DFT results

Task: estimate the PET-OMat-S (machine-learned potential) result for tetragonal Ba2Se3 (I41md) (remark: without LO-TO splitting).
Answer: highest Γ-point phonon frequency 245 1/cm

Q: What does rev-vdW-DF2 give for PtPdTe3S (P3m1) (remark: without LO-TO splitting)?
A: The highest Γ-point phonon frequency is 243 1/cm.

Q: What does HSE12 give for A15 V3Sn (remark: without LO-TO splitting)?
A: The highest Γ-point phonon frequency is 296 1/cm.

Q: What does MACE-MPA-0 (machine-learned potential) give for LaCu2Si3 (P6/mmm) (remark: without LO-TO splitting)?
A: The highest Γ-point phonon frequency is 273 1/cm.

Task: estimate the PET-OMAD-S+D3(BJ) (machine-learned potential) result for tetragonal BAl4As4Sb (I-4m2) (applied [100]–[001] shear of +1.5%) (remark: without LO-TO splitting).
Answer: highest Γ-point phonon frequency 560 1/cm

Q: What does MACE-MPA-0 (machine-learned potential) give for cubic Ce3AlN (Pm-3m) (remark: without LO-TO splitting)?
A: The highest Γ-point phonon frequency is 329 1/cm.

Task: estimate the r2SCAN+rVV10 result for tetragonal Ni5SbTe2 (I4/mmm) (P = 8 GPa) (remark: without LO-TO splitting).
Answer: highest Γ-point phonon frequency 289 1/cm

Task: estimate the vdW-DF-C09 result for hexagonal La2AuZnSi2 (P-6m2) (remark: without LO-TO splitting).
Answer: highest Γ-point phonon frequency 309 1/cm

Task: estimate the r²SCAN result for triclinic La3AuS6 (P-1) (under biaxial strain of -3.6% in the (001) plane) (remark: without LO-TO splitting).
Answer: highest Γ-point phonon frequency 362 1/cm

Q: What does r²SCAN give for rhombohedral CdZn4SeTe4 (R3m) (remark: without LO-TO splitting)?
A: The highest Γ-point phonon frequency is 219 1/cm.

Task: estimate the r²SCAN result for monoclinic CdPb3Sn2Se6 (Pm) (P = 3 GPa) (remark: without LO-TO splitting).
Answer: highest Γ-point phonon frequency 171 1/cm

Task: estimate the r²SCAN result for rhombohedral AgZnSH (R-3m) (using the NaZnSH cell parameters) (remark: without LO-TO splitting).
Answer: highest Γ-point phonon frequency 1455 1/cm